First-principles data

TiPtEuTe5 [Cmmm, no. 65] / r2SCAN / density: 6.29 g/cm³ / energy above competing phases: 303 meV/atom / cohesive energy: 3.65 eV/atom / states at Fermi level: 0.63 per eV per atom
SrScRhS4 [P21/m] / r2SCAN / density: 3.82 g/cm³ / energy above competing phases: 38 meV/atom / cohesive energy: 4.99 eV/atom